{"compound": "LaC6N9(010) surface", "space_group": "Cmcm, orthorhombic", "system": "outermost layer N, subsurface 2 C, from the bulk band edges", "method": "r2SCAN meta-GGA", "VBM depth below vacuum [eV]": 7.2}
{"compound": "Fe2Al(0001) surface", "space_group": "P-3m1, trigonal", "system": "outermost layer half a plane of Al, subsurface Fe", "method": "r2SCAN meta-GGA", "local moment on the iron atoms nearest the surface [μB]": 2.76}
{"compound": "Rb2YScTe4", "space_group": "P2/m", "system": "Rb vacancy, site 1a at 0 0 0, in the growth that favours it most", "method": "r²SCAN+rVV10 with HSE06 band edges", "remark": "further charges may be stable", "energy of defect formation with the Fermi level at the gap centre [eV]": -0.07}
{"compound": "Sr2Ni(SeO3)3(1-10) surface", "space_group": "P-1, triclinic", "system": "outermost layer O, subsurface SeO, from the bulk band edges", "method": "r²SCAN+U", "VBM depth below vacuum [eV]": 6.2}